Crystal & System & Theory & Remark & Result \\
\hline
amorphous Si3N4 with 4.3 NH2 and 4.3 NH per nm² & (3-aminopropyl)triethoxysilane adsorbed, 1.16 nm² cell & transition-state theory on ωB97M-V//r2SCAN+rVV10 & not checked against measurements; crowded by its periodic images; one patch of a glass that a learned potential made; the slab has a lower form & Arrhenius activation energy of molecular desorption (250 °C) 1.30 eV; log10 of the rate constant of molecular desorption in s⁻¹ (150 °C) 5.2; log10 of the rate constant of molecular desorption in s⁻¹ (250 °C) 8.1; log10 of the rate constant of molecular desorption in s⁻¹ (350 °C) 10.1; log10 of the rate constant of molecular desorption in s⁻¹ (450 °C) 11.6 \\
amorphous SiO2 with 4.1 OH/nm² & bis(cyclopentadienyl)cobalt adsorbed on a full inhibitor layer of acetic acid (bound by AcOH + OH* → C2H3O2* + H2O; 3.4 per nm²), less one molecule per cell,, 1.45 nm² periodic slab model & transition-state theory on optB88-vdW//r2SCAN+rVV10 & not checked against measurements; one patch of a glass that a learned potential made; the slab has a lower form; with estimated vibrations & Arrhenius activation energy of molecular desorption (250 °C) 0.72 eV; log10 of the rate constant of molecular desorption in s⁻¹ (150 °C) 7.5; log10 of the rate constant of molecular desorption in s⁻¹ (250 °C) 9.2; log10 of the rate constant of molecular desorption in s⁻¹ (350 °C) 10.3 \\
hydroxylated m-ZrO2(-111) slab carrying 4.5 bridging OH per nm² & dichlorobis(cyclopentadienyl)hafnium adsorbed, 1.33 nm² periodic slab model & transition-state theory on rev-vdW-DF2//r2SCAN+rVV10 & not checked against measurements; includes a rearrangement of the surface & Arrhenius activation energy of molecular desorption (250 °C) 1.24 eV; log10 of the rate constant of molecular desorption in s⁻¹ (150 °C) 3.4; log10 of the rate constant of molecular desorption in s⁻¹ (250 °C) 6.3; log10 of the rate constant of molecular desorption in s⁻¹ (350 °C) 8.2; log10 of the rate constant of molecular desorption in s⁻¹ (450 °C) 9.5 \\
amorphous HfO2 with 6.7 OH/nm² & bis(ethylcyclopentadienyl)ruthenium adsorbed on a full inhibitor layer of butylphosphonic acid (bound by BuPO3H2 + OH* → PC4H10O3* + H2O; 3.3 per nm²), 1.19 nm² periodic slab model & transition-state theory on optB88-vdW//r2SCAN+rVV10 & not checked against measurements; one patch of a glass that a learned potential made; with estimated vibrations & Arrhenius activation energy of molecular desorption (250 °C) 0.95 eV; log10 of the rate constant of molecular desorption in s⁻¹ (150 °C) 6.9; log10 of the rate constant of molecular desorption in s⁻¹ (250 °C) 9.1; log10 of the rate constant of molecular desorption in s⁻¹ (350 °C) 10.6 \\
clean (0001) surface of ruthenium & (cyclopentadienyl)tris(dimethylamido)hafnium adsorbed on a full inhibitor layer of hexafluoroacetylacetone (enol) (bound by Hhfac → C5HO2F6* + ½ H2; 2.5 per nm²), less one molecule per cell,, 1.57 nm² periodic slab model & transition-state theory on optB88-vdW//r2SCAN+rVV10 & not checked against measurements; with estimated vibrations & Arrhenius activation energy of molecular desorption (250 °C) 2.40 eV; log10 of the rate constant of molecular desorption in s⁻¹ (150 °C) -4.7; log10 of the rate constant of molecular desorption in s⁻¹ (250 °C) 0.7; log10 of the rate constant of molecular desorption in s⁻¹ (350 °C) 4.4 \\
bare W(110) & MoCl5 adsorbed on a full inhibitor layer of butylamine (bound by BuNH2 → C4H10N* + ½ H2; 6.1 per nm²), 1.48 nm² cell & transition-state theory on rev-vdW-DF2//r2SCAN+rVV10 & not checked against measurements; each molecule is taken to wait as the bound ion; the adsorbed precursor is ionized, so this holds only at about one per cell; with estimated vibrations & Arrhenius activation energy of molecular desorption (400 °C) 1.17 eV; log10 of the rate constant of molecular desorption in s⁻¹ (250 °C) 5.6; log10 of the rate constant of molecular desorption in s⁻¹ (400 °C) 8.1; log10 of the rate constant of molecular desorption in s⁻¹ (550 °C) 9.7 \\
amorphous TiO2 with 4.1 OH/nm² & tetrakis(dimethylamido)hafnium adsorbed on a full inhibitor layer of acetylacetone (enol) (bound by Hacac + OH* → C5H7O2* + H2O; 2.0 per nm²), less one molecule per cell,, 1.46 nm² periodic slab model & transition-state theory on optB88-vdW//r2SCAN+rVV10 & not checked against measurements; one patch of a glass that a learned potential made; with estimated vibrations & Arrhenius activation energy of molecular desorption (250 °C) 1.84 eV; log10 of the rate constant of molecular desorption in s⁻¹ (150 °C) 2.0; log10 of the rate constant of molecular desorption in s⁻¹ (250 °C) 6.2; log10 of the rate constant of molecular desorption in s⁻¹ (350 °C) 9.1 \\
clean TiN(100) & tricarbonyl(1,3-cyclohexadiene)ruthenium adsorbed, 1.16 nm² periodic slab model & transition-state theory on r2SCAN+rVV10 & not checked against measurements & Arrhenius activation energy of molecular desorption (250 °C) 1.56 eV; log10 of the prefactor of molecular desorption in s⁻¹ (250 °C) 20.3; log10 of the rate constant of molecular desorption in s⁻¹ (150 °C) 1.8; log10 of the rate constant of molecular desorption in s⁻¹ (250 °C) 5.3; log10 of the rate constant of molecular desorption in s⁻¹ (350 °C) 7.7; log10 of the rate constant of molecular desorption in s⁻¹ (450 °C) 9.4 \\
bare Mo(110) & Mo(CO)6 adsorbed on a full inhibitor layer of C6H6 (bound by C6H6 → C6H5* + ½ H2; 2.6 per nm²), less one molecule per cell,, 1.54 nm² cell & transition-state theory on rev-vdW-DF2//r2SCAN+rVV10 & not checked against measurements; the adsorbed molecule has taken so much charge that it has all but reacted; with estimated vibrations & Arrhenius activation energy of molecular desorption (250 °C) 4.32 eV; log10 of the rate constant of molecular desorption in s⁻¹ (150 °C) -32.3; log10 of the rate constant of molecular desorption in s⁻¹ (250 °C) -22.5; log10 of the rate constant of molecular desorption in s⁻¹ (350 °C) -15.8 \\
amorphous Al2O3 with 7.2 OH/nm² & GeH4 adsorbed, 1.11 nm² periodic slab model & transition-state theory on ωB97M-V//r2SCAN+rVV10 & not checked against measurements; includes a surface proton's move; one patch of a glass that a learned potential made; the slab has a lower form & Arrhenius activation energy of molecular desorption (250 °C) 0.35 eV; log10 of the rate constant of molecular desorption in s⁻¹ (150 °C) 10.3; log10 of the rate constant of molecular desorption in s⁻¹ (250 °C) 11.1; log10 of the rate constant of molecular desorption in s⁻¹ (350 °C) 11.6; log10 of the rate constant of molecular desorption in s⁻¹ (450 °C) 12.0 \\
clean (111) surface of copper & tricarbonyl(trimethylenemethane)ruthenium adsorbed on a full inhibitor layer of iodoethane (bound by EtI → C2H5* + I*; 2.7 per nm²), less one molecule per cell,, 1.48 nm² periodic slab model & transition-state theory on optB88-vdW//r2SCAN+rVV10 & not checked against measurements; with estimated vibrations & Arrhenius activation energy of molecular desorption (250 °C) 0.72 eV; log10 of the rate constant of molecular desorption in s⁻¹ (150 °C) 8.9; log10 of the rate constant of molecular desorption in s⁻¹ (250 °C) 10.6; log10 of the rate constant of molecular desorption in s⁻¹ (350 °C) 11.7 \\
model native oxide of Mo: a-MoO3, 4.1 OH nm⁻² & tricarbonyl(trimethylenemethane)ruthenium adsorbed on a full inhibitor layer of 3-hexyne (bound by hexyne + H* → C6H11*; 2.7 per nm²), less one molecule per cell,, 1.46 nm² periodic slab model & transition-state theory on optB88-vdW//r2SCAN+rVV10 & not checked against measurements; one patch of a glass that a learned potential made; with estimated vibrations & Arrhenius activation energy of molecular desorption (250 °C) 0.94 eV; log10 of the rate constant of molecular desorption in s⁻¹ (150 °C) 6.3; log10 of the rate constant of molecular desorption in s⁻¹ (250 °C) 8.5; log10 of the rate constant of molecular desorption in s⁻¹ (350 °C) 9.9 \\